Computed values

TlAlO₂ [R32], Mg replacing Al (Mg_Al) / r2SCAN, against HSE06's band edges / E_C − E_D: 3.41 eV / acceptor level position above E_v: 0.56 eV / ionisation energy of the defect's deepest level with respect to the closer band edge: 0.56 eV